With r2SCAN, we obtain for Ir-site S at the [1-10] symmetric tilt Σ3 (111) grain boundary in CsCl-type IrAl (most compressed Ir substitutional site, solute coverage 1/0.62 nm⁻²) (remark: not checked against measurements; the solute relaxes over 1 Å off that site) an E_seg vs. substitutional solute in bulk IrAl (E_seg < 0: segregation favored) of -1.13 eV.